First-principles data

When BaZnV2O7 (P21/c) is calculated with r²SCAN, the single-crystal elastic constant C44 is 19.2 GPa, the single-crystal elastic constant C55 is 18.9 GPa, the single-crystal elastic constant C66 is 18.6 GPa, the single-crystal elastic constant C15 is -0.5 GPa, the single-crystal elastic constant C25 is -4.7 GPa and the single-crystal elastic constant C35 is 6.7 GPa.

We ran r²SCAN on Ba3O4Pb (C2/m) and found that its single-crystal elastic constant C46 is 1.3 GPa.

We ran r²SCAN on B4PdY (I4/mmm) and found that its single-crystal elastic constant C11 is 374 GPa, its single-crystal elastic constant C12 is 104 GPa, its single-crystal elastic constant C13 is 81.1 GPa, its single-crystal elastic constant C33 is 440 GPa, its single-crystal elastic constant C44 is 89.1 GPa and its single-crystal elastic constant C66 is 114 GPa.

We ran r²SCAN on BBa3O12P3 (Ibca) and found that its single-crystal elastic constant C44 is 27.4 GPa, its single-crystal elastic constant C55 is 16.0 GPa and its single-crystal elastic constant C66 is 24.6 GPa.